At the r2SCAN level, the point defect I_Te (site 1 of 2) in Y6GeTe3Se2 [C2/m, #12] (1 out of 9) shows a DOS near E_F (about ±0.4 eV) of 0.397 states/eV per atom. At the TPSS level, Hf2RhAl3 [R-3m, #166] shows a DOS near E_F (about ±0.4 eV) of 0.767 states/eV per atom. At the PBEsol level, the point defect V_Zn^{0} (site 2 of 3) in Sr4Zn3Si [Pmm2, #25] (32-atom supercell) shows a DOS near E_F (about ±0.4 eV) of 0.809 states/eV per atom. At the r2SCAN level, Ni5CuGe2 [Pbam, #55] shows a cell parameter a of 5.002 Å, a unit cell dimension b of 9.991 Å and a c-axis length of 3.585 Å.